Simulation summary

Y₆WO₁₂ (R3̄), oxygen monovacancy (VO), 18f site at (0.03, 0.22, 0.4), most favorable growth conditions for the defect by r2SCAN with HSE06 band edges (remark: further charges may be stable) → formation energy for E_F in the middle of the band gap -0.15 eV
C₂H₅KN₃O₃PS₂(11̄0) surface (P1̄), terminated by S over a half layer of H and HN by r2SCAN+rVV10 → outward shift δz of outer S atoms with respect to mid-slab 0.02 angstrom
MgₓMn₁₋ₓCuSb (x = 0.75) (F4̄3m), random solid solution by r²SCAN → E_form -0.28 eV atom⁻¹
4H-silicon carbide, silicon-vacancy-assisted migration of silicon-site aluminum, q=-1, unpaired electrons: 2 by r²SCAN → migration barrier in the (0 0 1) plane 4.77 eV, energy of the highest saddle point for an impurity jump 3.68 eV, activation barrier for 3D migration (upper bound) 5.17 eV